crystal & space group & system & theory & result \\
\hline
lanthanum orthotantalate(0 1 0) surface & Cmc2$_1$ & slab thickness = 7.5 Å & DFT-PBE & mean NN distance 2.031 Å; height difference between the highest and lowest nuclei in the film 5.704 Å; smallest interatomic separation 1.879 Å \\
CoPdNi(11$\bar{2}$0) surface & P3m1 & slab thickness = 3.9 Å & DFT-PBE & mean NN distance 2.404 Å; height difference between the highest and lowest nuclei in the film 2.766 Å; smallest interatomic separation 2.208 Å \\
ordered Cd$_{0.8}$Hg$_{0.2}$Te(1 0 0) surface & I$\bar{4}$ & slab thickness = 5.1 Å & DFT-PBEsol & mean NN distance 2.704 Å; height difference between the highest and lowest nuclei in the film 4.328 Å; smallest interatomic separation 2.655 Å \\
silicon(IV) oxide & - & (110)-oriented film, about 12 Å thick, with selenium in place of the outermost oxygen & DFT-PBE & mean NN distance 1.662 Å; thickness d from the bottommost to the topmost atom 13.74 Å; distance from a substituted site to the nearest host atom in the film 2.081 Å \\
CrB-type nickel monoboride(1 0 0) surface & - & slab thickness = 7.2 Å & DFT-PBEsol & mean NN distance 1.889 Å; height difference between the highest and lowest nuclei in the film 6.006 Å; smallest interatomic separation 1.587 Å \\
α-plumbous oxide & - & nanosheet, 4 monolayers & rev-vdW-DF2 & mean NN distance 2.340 Å; thickness d from the bottommost to the topmost atom 17.63 Å; average layer spacing d$_{avg}$ 5.078 Å \\
ordered Si$_{1.5}$Ge$_{0.5}$C(1 0 0) surface & I$\bar{4}$m2 & slab thickness = 4.9 Å & DFT-PBE & mean NN distance 1.961 Å; height difference between the highest and lowest nuclei in the film 4.674 Å; smallest interatomic separation 1.833 Å \\
CsCl-type iron rhodium(1 1 0) surface & - & slab thickness = 10.6 Å & DFT-PBE & mean NN distance 2.568 Å; height difference between the highest and lowest nuclei in the film 8.604 Å; smallest interatomic separation 2.509 Å \\
germanium(IV) oxide(0 0 1) surface & P4$_3$2$_1$2 & slab thickness = 7.3 Å & DFT-PBE & mean NN distance 1.743 Å; height difference between the highest and lowest nuclei in the film 6.883 Å; smallest interatomic separation 1.661 Å \\
ferroelectric lithium metatantalate(11$\bar{2}$0) surface & R3c & slab thickness = 10.4 Å & DFT-r2SCAN & mean NN distance 1.889 Å; height difference between the highest and lowest nuclei in the film 9.662 Å; smallest interatomic separation 1.782 Å \\
ordered In$_{0.8}$Al$_{0.2}$Sb(0 1 0) surface & Cm & slab thickness = 4.6 Å & DFT-r2SCAN & mean NN distance 2.730 Å; height difference between the highest and lowest nuclei in the film 3.108 Å; smallest interatomic separation 2.619 Å \\
ScSbSTe$_2$ & Cm & nanosheet, 1 layer thick & PBE+D3(BJ) & mean NN distance 2.751 Å; thickness d from the bottommost to the topmost atom 7.096 Å; length of lattice vector a 3.977 Å; lattice parameter b 7.024 Å \\
Pb6S5Se & C2/m & (100) surface, 12.8 Å film & DFT-PBE & mean NN distance 2.786 Å; height difference between the highest and lowest nuclei in the film 10.90 Å; smallest interatomic separation 2.750 Å \\
zinc-blende aluminium arsenide(1 1 0) surface & - & slab thickness = 10.1 Å & DFT-PBE & mean NN distance 2.465 Å; height difference between the highest and lowest nuclei in the film 8.554 Å; smallest interatomic separation 2.444 Å \\
hexagonal Laves phase Be$_2$V(10$\bar{1}$0) surface & - & slab thickness = 3.8 Å & DFT-PBEsol & mean NN distance 2.125 Å; height difference between the highest and lowest nuclei in the film 2.224 Å; smallest interatomic separation 2.071 Å \\
ordered CsMg$_{0.5}$Cd$_{0.5}$Br$_3$(10$\bar{1}$0) surface & P$\bar{3}$m1 & slab thickness = 6.6 Å & DFT-r2SCAN & mean NN distance 2.884 Å; height difference between the highest and lowest nuclei in the film 4.258 Å; smallest interatomic separation 2.663 Å \\